Relaxed structures from a DFT study of the gas-phase silylation MoH2(EtCp)2 + SiH4 → MoH2(EtCp)(SiH3) + EtCpH; EtCpH: 1-ethylcyclopentadiene

They can include metastable forms and fragments. Learned potentials proposed many of the starting structures.

A free molecule (7 C, 14 H, 1 Mo and 1 Si atoms, triplet), relaxed in ωB97X-D3(BJ):
23
pbc="F F F"
Mo 0.532 0.962 0.585
C -1.528 -2.391 -0.089
H -0.749 -3.117 -0.371
H -1.313 -2.038 0.932
H -2.489 -2.928 -0.074
C -1.581 -1.219 -1.064
H -2.416 -0.549 -0.805
H -1.792 -1.595 -2.081
C -0.316 -0.402 -1.135
C 1.01 -0.834 -0.849
H 1.292 -1.815 -0.466
C 1.914 0.229 -1.161
H 2.998 0.201 -1.05
C 1.152 1.325 -1.641
H 1.543 2.288 -1.965
C -0.222 0.944 -1.607
H -1.066 1.562 -1.918
H -0.732 0.317 1.554
H 1.042 2.579 0.859
Si 0.392 1.75 2.774
H 1.104 2.909 3.386
H -0.294 1.117 3.936
H 1.52 0.706 2.25

A free molecule (7 C, 14 H, 1 Mo and 1 Si atoms, singlet), relaxed in ωB97X-D3(BJ):
23
pbc="F F F"
Mo 0.86 0.874 0.498
C -2.606 -0.431 -0.572
H -2.498 0.299 0.244
H -2.722 0.131 -1.512
H -3.533 -1.004 -0.414
C -1.398 -1.363 -0.622
H -1.526 -2.095 -1.441
H -1.335 -1.949 0.308
C -0.077 -0.668 -0.829
C 1.199 -1.127 -0.337
H 1.355 -2.015 0.273
C 2.223 -0.282 -0.901
H 3.298 -0.381 -0.762
C 1.575 0.669 -1.735
H 2.065 1.482 -2.274
C 0.179 0.441 -1.696
H -0.572 1.024 -2.225
H -0.221 0.061 1.499
H -0.429 1.981 0.305
Si 0.692 1.148 2.79
H 1.164 2.35 3.558
H 0.275 0.199 3.856
H 2.033 0.657 1.988

The products' complex (14 C, 24 H, 1 Mo and 1 Si atoms, singlet), relaxed in ωB97X-D3(BJ):
40
pbc="F F F"
Mo 0.788 0.496 -0.633
C -3.188 -0.747 -0.345
H -4.152 -0.573 0.156
H -2.482 -1.128 0.407
H -3.342 -1.536 -1.098
C -2.672 0.538 -0.984
H -2.612 1.347 -0.24
H -3.389 0.881 -1.75
C -1.332 0.4 -1.659
C -0.627 -0.797 -1.955
H -0.927 -1.8 -1.652
C 0.53 -0.473 -2.732
H 1.256 -1.183 -3.126
C 0.562 0.93 -2.895
H 1.301 1.497 -3.458
C -0.569 1.477 -2.203
H -0.85 2.528 -2.167
C -0.832 -1.653 2.553
H -1.599 -2.41 2.781
H -1.34 -0.731 2.23
H -0.302 -1.423 3.491
C 0.138 -2.152 1.483
H 0.705 -3.009 1.892
H -0.421 -2.545 0.617
C 1.122 -1.104 1.02
C 1.788 -0.13 1.986
H 2.517 -0.62 2.668
C 2.414 0.734 0.906
H 2.955 1.657 1.129
C 2.841 -0.131 -0.174
H 3.655 0.034 -0.877
C 2.011 -1.287 -0.077
H 2.014 -2.133 -0.765
H -0.3 0.777 0.623
H 1.713 1.796 -1.091
Si 0.475 2.598 0.62
H -0.82 3.254 0.239
H 1.495 3.666 0.376
H 1.067 0.43 2.595
H 0.413 2.524 2.112
